{"compound": "Mo2AsP", "space_group": "Pmc21", "method": "DFT-r2SCAN", "speed of sound (shear waves, polycrystal) [km s⁻¹]": 3.538, "ΘD (elastic) [K]": 470.9}
{"compound": "Sr2MgAu3Al4", "space_group": "C222, #21", "system": "substitutional Si on the Al site (site 1 of 3), 1 in 12", "method": "PET-OMAD-S (machine-learned potential)", "substitution energy [eV]": 0.3}
{"compound": "BaMgBiF", "space_group": "P4/nmm, #129", "system": "(100) facet, 9.3 Å film", "method": "r2SCAN+D3(BJ)-ATM", "E_vac − E_CBM [eV]": 2.1}
{"compound": "Rb2MgHF3", "system": "(100) film, about 10 Å thick ({100} on the underlying tetragonal axes)", "method": "SOGGA", "E_vac − E_CBM [eV]": 0.8}